DFT results

crystal	system	method	remark	result
H* on Mo(110) with 5.3 pre-adsorbed H* per nm²	surface cell area 1.12 nm²	r2SCAN+rVV10//rev-vdW-DF2	the same calculation in rev-vdW-DF2 missed its lab check on clean surfaces	formation energy referenced to gas-phase H2 -1.00 eV; adsorption energy difference from the bare surface (positive if weaker) -0.18 eV
C2* on F-precovered Ru(0001), 11.8 F nm⁻²	surface cell area 1.02 nm²	optB88-vdW//rev-vdW-DF2	the same calculation in rev-vdW-DF2 missed its lab check on clean surfaces; the layer rearranges into a higher form than its reference, and a lower one may exist	ΔE_form (ref. CH4(g) and H2(g)) 5.26 eV; adsorption energy difference from the bare surface (positive if weaker) 2.22 eV
interstitial F in amorphous InGaZnO4 (cooled at 3 K/ps)	at a site where it rests at charge -1 as a fluoride ion, with F bonded to In at 2.17 Å, In at 2.23 Å, Zn at 2.47 Å, Fermi level at the conduction band minimum, against ½F2	HSE06	a learned potential made the glass; not checked against measurements; one site in one model	defect formation energy, q = -1 -2.92 eV
N on O's site in amorphous In-Ga-Zn oxide (In:Ga:Zn = 2:1:3)	at an O site originally bonded to Ga at 1.78 Å, Zn at 1.88 Å, Zn at 1.97 Å, Fermi level at the conduction band minimum, against ½N2 and ½O2	HSE06	a learned potential made the glass; not checked against measurements, and a related check on crystals missed; a single hole may be bound too weakly; one site in one model	defect formation energy, q = 0 4.41 eV
AlCp adsorbed on Al-terminated γ-TiAl(110)	-	optB88-vdW//rev-vdW-DF2	the same calculation in rev-vdW-DF2 missed its lab check	formation energy (against AlCp(g)) -1.95 eV; formation energy with Al(s), CH4(g) and H2(g) as reference states 4.64 eV
H adatom on the Ir(111) surface with an initial I areal density of 5.8 nm⁻²	surface cell area 1.03 nm²	r2SCAN+rVV10//rev-vdW-DF2	the same calculation in rev-vdW-DF2 missed its lab check on clean surfaces	formation energy referenced to gas-phase H2 -0.60 eV; adsorption energy difference from the bare surface (positive if weaker) 0.02 eV
C2H5 adsorbate on Ni(111)	-	optB88-vdW//rev-vdW-DF2	the same calculation in rev-vdW-DF2 missed its lab check	ΔE_form (ref. CH4(g) and H2(g)) 1.11 eV
COOH adsorbed on Rh(111) precovered with 9.9 CO per nm²	1.01 nm² cell	rev-vdW-DF2	this method missed its lab check on clean surfaces	formation energy taking H2O(g), CH4(g) and H2(g) as reference states 1.78 eV; adsorption energy difference from the bare surface (positive if weaker) 0.62 eV
cyclo-C(O)CH2CHCHCHCHCH2CH adsorption structure on Cu(111)	-	r2SCAN+rVV10//rev-vdW-DF2	the same calculation in rev-vdW-DF2 missed its lab check	formation energy taking H2O(g), CH4(g) and H2(g) as reference states 9.67 eV
additional H2O unit in noncrystalline In2O3 (present as the molecule or as two hydroxyl species)	at a site beside a void where it rests at charge 0 as two hydroxyls, with O bonded to In at 2.14 Å, In at 2.21 Å, In at 2.64 Å, and O bonded to In at 2.25 Å, In at 2.29 Å, In at 2.30 Å, Fermi level at the conduction band minimum, against water vapour	HSE06	a learned potential made the glass; not checked against measurements, and a related check on crystals missed; without dispersion; one site in one model; includes a lasting rearrangement of the glass	defect formation energy, q = 0 -1.35 eV
F interstitial in amorphous In-Zn-O (In:Zn = 5:1)	site-averaged, EF at the CBM, relative to ½F2	HISS	a learned potential made the glass; not checked against measurements	defect formation energy, q = -1 -3.48 eV
BN adsorbate on Al3Ta(110), Al-terminated	-	RPBE//rev-vdW-DF2	the same calculation in rev-vdW-DF2 missed its lab check	formation energy taking BH3(g), NH3(g) and H2(g) as reference states -0.39 eV
PH2 adsorbed on Si-terminated Mo3Si(110)	-	rev-vdW-DF2	this method missed its lab check	ΔE_form (ref. PH3(g) and H2(g)) -1.08 eV
cyclic CH(SiH2)CHCHCHCH adsorbed on Si-terminated NiSi2(111)	-	RPBE//rev-vdW-DF2	the same calculation in rev-vdW-DF2 missed its lab check	formation energy taking SiH4(g), CH4(g) and H2(g) as reference states 6.34 eV
N_O defect in a-In-Ga-Zn-O with a cation ratio of In:Ga:Zn = 4:1:1	relative to half a molecule each of N2 and O2, electron chemical potential at the CBM, O site originally bonded to In at 2.11, 2.11 and 2.11 Å	HSE06	a learned potential made the glass; not checked against measurements, and a related check on crystals missed; a single hole may be bound too weakly; one site in one model; may include the glass's own relaxation	defect formation energy, q = 0 4.74 eV
surface ring cyclo[CH2CH2CH2CHCH2CH2CHCH] on Si-terminated IrSi(011) (in the setting with b < a < c)	-	rev-vdW-DF2	this method missed its lab check	ΔE_form (ref. CH4(g) and H2(g)) 5.55 eV
Ta((CH3)3CN)(N(CH3)2) adsorbed on Si-terminated TaSi2(10-12)	-	RPBE//rev-vdW-DF2	the same calculation in rev-vdW-DF2 missed its lab check	ΔE_form (ref. Ta(s), CH4(g), NH3(g), H2(g)) 4.64 eV
CH2N(C)CH2 adsorbed on Ni-terminated δ-Ni2Si(100) (axes b < a < c)	-	RPBE//rev-vdW-DF2	the same calculation in rev-vdW-DF2 missed its lab check	formation energy taking CH4(g), NH3(g) and H2(g) as reference states 6.11 eV
interstitial F in amorphous Ga-Zn oxide (Ga:Zn = 1:1)	at a site where it rests at charge -1 as a fluoride ion, with F bonded to Ga at 1.87 Å, Zn at 2.15 Å, Fermi level at the conduction band minimum, against ½F2	HSE06 (relaxed in HSE06)	a learned potential made the glass; not checked against measurements; one site in one model	defect formation energy, q = -1 -4.04 eV
CF adsorbed on Co(0001)	-	rev-vdW-DF2	this method missed its lab check	formation energy taking CH4(g), HF(g) and H2(g) as reference states 1.51 eV
SiClN(CH3)2 adsorbed on Ni/Si-terminated NiSi(111)	-	RPBE//rev-vdW-DF2	the same calculation in rev-vdW-DF2 missed its lab check; the surface itself rearranges	formation energy relative to CH4(g), NH3(g), SiH4(g), HCl(g) and H2(g) 0.84 eV
fluorine substituting for oxygen in amorphous indium zinc oxide with In:Zn = 1:3	site-averaged, EF at the CBM, relative to ½F2 and ½O2	HISS	a learned potential made the glass; not checked against measurements; the sites that gave a value needn't be typical; some sites trap no further electrons; some of its traps are shallow in r2SCAN, and may ionise in a larger cell	defect formation energy, q = -1 1.24 eV
nitrogen substituting for oxygen in amorphous indium zinc oxide with In:Zn = 1:1	fourfold oxygen site, In–O bonds of 2.10, 2.14, 2.17 and 2.18 Å before substitution, εF at the CBM, ½N2 and ½O2 as references	HISS	a learned potential made the glass; not checked against measurements, and a related check on crystals missed; a single hole may be bound too weakly; one site in one model	defect formation energy, q = 0 5.15 eV
CH3CNCH3 adsorbate on a Sc/Si-terminated ScSi(010) slab (bulk axes c < a < b)	-	r2SCAN+rVV10//rev-vdW-DF2	the same calculation in rev-vdW-DF2 missed its lab check; the program warned about an electronic state	formation energy taking CH4(g), NH3(g) and H2(g) as reference states 2.67 eV